Simulation summary

Bi3Te4 (Cmmm) by r2SCAN+rVV10 → volume 35.7 Å³/atom
Nb2Ru5Ir (Pbam), 99Ru Mössbauer spectrum by r2SCAN → mean isomer shift against Ru metal 0.02 mm/s